Calculated properties

RhCuAgZn in F4̄3m was studied in r2SCAN meta-GGA, where its Rh 4d partial density of states at the Fermi level per eV per Rh atom equals 0.35, its Cu 3d partial density of states at the Fermi level per eV per Cu atom equals 0.11, its Ag 4d partial density of states at the Fermi level per eV per Ag atom equals 0.030 and its Zn 3d partial density of states at the Fermi level per eV per Zn atom equals 0.008.
SrCoGa in P4/nmm was studied in r²SCAN+rVV10, where its Sr 4d partial density of states at the Fermi level per eV per Sr atom equals 0.69, its Co 3d partial density of states at the Fermi level per eV per Co atom equals 0.63, its Ga 4s partial density of states at the Fermi level per eV per Ga atom equals 0.029 and its Ga 4p partial density of states at the Fermi level per eV per Ga atom equals 0.60.
Within r2SCAN meta-GGA, CoAuGe₂ in R3̄m is found to have a Co 3d partial density of states at the Fermi level per eV per Co atom of 0.82, an Au 5d partial density of states at the Fermi level per eV per Au atom of 0.13, a Ge 4s partial density of states at the Fermi level per eV per Ge atom of 0.026 and a Ge 4p partial density of states at the Fermi level per eV per Ge atom of 0.20.
Within r²SCAN+rVV10, La₆Sb₂As₃Se in C2/m is found to have a Se 4p partial density of states at the Fermi level per eV per Se atom of 0.034.
Within r2SCAN meta-GGA, LuIn₂Sn in P4/mmm is found to have a Lu 5d partial density of states at the Fermi level per eV per Lu atom of 0.51, a Lu 4f partial density of states at the Fermi level per eV per Lu atom of 0.002, an In 5s partial density of states at the Fermi level per eV per In atom of 0.095, an In 5p partial density of states at the Fermi level per eV per In atom of 0.29, a Sn 5s partial density of states at the Fermi level per eV per Sn atom of 0.088 and a Sn 5p partial density of states at the Fermi level per eV per Sn atom of 0.27.
Cd₂OSe in Pnma was studied in r2SCAN meta-GGA, where its Cd 4d partial density of states at the Fermi level per eV per Cd atom equals 0.001, its O 2p partial density of states at the Fermi level per eV per O atom equals 0.001 and its Se 4p partial density of states at the Fermi level per eV per Se atom equals 0.020.
AuIn in Cmcm was studied in r2SCAN meta-GGA, where its Au 5d partial density of states at the Fermi level per eV per Au atom equals 0.064, its In 5s partial density of states at the Fermi level per eV per In atom equals 0.11 and its In 5p partial density of states at the Fermi level per eV per In atom equals 0.29.
PbTaSe2 in P-6m2 was studied in r2SCAN meta-GGA, where its Pb 6s partial density of states at the Fermi level per eV per Pb atom equals 0.043, its Pb 6p partial density of states at the Fermi level per eV per Pb atom equals 0.40, its Ta 5d partial density of states at the Fermi level per eV per Ta atom equals 0.76 and its Se 4p partial density of states at the Fermi level per eV per Se atom equals 0.11.
Within r2SCAN meta-GGA, La₂Cu₄GaSi₃ in P4̄m2 is found to have a La 5d partial density of states at the Fermi level per eV per La atom of 0.53, a La 4f partial density of states at the Fermi level per eV per La atom of 0.080, a Cu 3d partial density of states at the Fermi level per eV per Cu atom of 0.13, a Ga 4s partial density of states at the Fermi level per eV per Ga atom of 0.061, a Ga 4p partial density of states at the Fermi level per eV per Ga atom of 0.32 and a Si 3p partial density of states at the Fermi level per eV per Si atom of 0.36.
La₂YRh in Cmcm was studied in r2SCAN meta-GGA, where its La 5d partial density of states at the Fermi level per eV per La atom equals 1.00, its La 4f partial density of states at the Fermi level per eV per La atom equals 0.092, its Y 4d partial density of states at the Fermi level per eV per Y atom equals 0.93 and its Rh 4d partial density of states at the Fermi level per eV per Rh atom equals 0.28.
HfCo₃B in Pm3̄m was studied in r2SCAN meta-GGA, where its Hf 5d partial density of states at the Fermi level per eV per Hf atom equals 0.037, its Co 3d partial density of states at the Fermi level per eV per Co atom equals 0.38 and its B 2p partial density of states at the Fermi level per eV per B atom equals 0.042.
Sc₃CoIr₂Sn₃ in P6̄2m was studied in r2SCAN meta-GGA, where its Sc 3d partial density of states at the Fermi level per eV per Sc atom equals 0.39, its Co 3d partial density of states at the Fermi level per eV per Co atom equals 0.39, its Ir 5d partial density of states at the Fermi level per eV per Ir atom equals 0.21, its Sn 5s partial density of states at the Fermi level per eV per Sn atom equals 0.009 and its Sn 5p partial density of states at the Fermi level per eV per Sn atom equals 0.21.
Within r2SCAN meta-GGA, Ta₂MoCr in P4/mmm is found to have a Ta 5d partial density of states at the Fermi level per eV per Ta atom of 0.52, a Mo 4d partial density of states at the Fermi level per eV per Mo atom of 0.82 and a Cr 3d partial density of states at the Fermi level per eV per Cr atom of 1.09.
Within r²SCAN+rVV10, AgSnSb₂Te₄ in P2/m is found to have an Ag 4d partial density of states at the Fermi level per eV per Ag atom of 0.019, a Sn 5s partial density of states at the Fermi level per eV per Sn atom of 0.029, a Sn 5p partial density of states at the Fermi level per eV per Sn atom of 0.97, a Sb 5s partial density of states at the Fermi level per eV per Sb atom of 0.015, a Sb 5p partial density of states at the Fermi level per eV per Sb atom of 1.07 and a Te 5s partial density of states at the Fermi level per eV per Te atom of 0.069.
In₄Sn₃ in P2₁/m was studied in r2SCAN meta-GGA, where its In 5s partial density of states at the Fermi level per eV per In atom equals 0.075, its In 5p partial density of states at the Fermi level per eV per In atom equals 0.39, its Sn 5s partial density of states at the Fermi level per eV per Sn atom equals 0.068 and its Sn 5p partial density of states at the Fermi level per eV per Sn atom equals 0.44.
Ag₂InTeSe₄ in I4̄m2 was studied in r2SCAN meta-GGA, where its Ag 4d partial density of states at the Fermi level per eV per Ag atom equals 0.10, its In 5s partial density of states at the Fermi level per eV per In atom equals 0.20, its In 5p partial density of states at the Fermi level per eV per In atom equals 0.057, its Te 5s partial density of states at the Fermi level per eV per Te atom equals 0.045, its Te 5p partial density of states at the Fermi level per eV per Te atom equals 0.41 and its Se 4p partial density of states at the Fermi level per eV per Se atom equals 0.29.
Within r2SCAN meta-GGA, Hf₄Pt₃Au in Pm is found to have a Hf 5d partial density of states at the Fermi level per eV per Hf atom of 0.61, a Pt 5d partial density of states at the Fermi level per eV per Pt atom of 0.11 and an Au 5d partial density of states at the Fermi level per eV per Au atom of 0.067.
Within r2SCAN meta-GGA, CaScSi₂ in Amm2 is found to have a Ca 3d partial density of states at the Fermi level per eV per Ca atom of 0.46, a Sc 3d partial density of states at the Fermi level per eV per Sc atom of 1.09 and a Si 3p partial density of states at the Fermi level per eV per Si atom of 0.23.
Within r2SCAN meta-GGA, MgPd₁₂Ag₃ in P4/mmm is found to have a Pd 4d partial density of states at the Fermi level per eV per Pd atom of 1.25 and an Ag 4d partial density of states at the Fermi level per eV per Ag atom of 0.080.
Sr₂Rh₄InGe₃ in P4̄m2 was studied in r2SCAN meta-GGA, where its Sr 4d partial density of states at the Fermi level per eV per Sr atom equals 0.33, its Rh 4d partial density of states at the Fermi level per eV per Rh atom equals 0.46, its In 5s partial density of states at the Fermi level per eV per In atom equals 0.073, its In 5p partial density of states at the Fermi level per eV per In atom equals 0.40, its Ge 4s partial density of states at the Fermi level per eV per Ge atom equals 0.049 and its Ge 4p partial density of states at the Fermi level per eV per Ge atom equals 0.38.
CoVTe₄ in P2/m was studied in r²SCAN+rVV10, where its Co 3d partial density of states at the Fermi level per eV per Co atom equals 0.88, its V 3d partial density of states at the Fermi level per eV per V atom equals 0.96, its Te 5s partial density of states at the Fermi level per eV per Te atom equals 0.015 and its Te 5p partial density of states at the Fermi level per eV per Te atom equals 0.43.
Within r2SCAN meta-GGA, HfTa2N in P4/nmm is found to have a Hf 5d partial density of states at the Fermi level per eV per Hf atom of 0.48, a Ta 5d partial density of states at the Fermi level per eV per Ta atom of 0.75 and a N 2p partial density of states at the Fermi level per eV per N atom of 0.073.
SrMg2Sn4 in C2/c was studied in r2SCAN meta-GGA, where its Sr 4d partial density of states at the Fermi level per eV per Sr atom equals 0.32, its Sn 5s partial density of states at the Fermi level per eV per Sn atom equals 0.074 and its Sn 5p partial density of states at the Fermi level per eV per Sn atom equals 0.42.
Within r2SCAN meta-GGA, Ba₂Pt₄InSb₃ in P4̄m2 is found to have a Ba 5d partial density of states at the Fermi level per eV per Ba atom of 0.56, a Pt 5d partial density of states at the Fermi level per eV per Pt atom of 0.38, an In 5s partial density of states at the Fermi level per eV per In atom of 0.10, an In 5p partial density of states at the Fermi level per eV per In atom of 0.61, a Sb 5s partial density of states at the Fermi level per eV per Sb atom of 0.057 and a Sb 5p partial density of states at the Fermi level per eV per Sb atom of 0.49.